{"formula": "monoclinic Sb2SSeTe", "sg": "P21/m", "case": "+3% biaxial strain parallel to (010)", "xc": "r2SCAN+D3(BJ)", "strain perpendicular to the (010) plane [%]": -0.792}